First-principles data

r2SCAN+U run on NaFeMo2O8 (sodium iron double molybdate) (No. 15) finished: field gradient Vzz (Mo) = 4.93 ×10²¹ V/m², field gradient's asymmetry (Mo) = 0.33, quadrupole coupling size (Mo) = 2.62 MHz, highest NQR line (Mo) = 0.771 MHz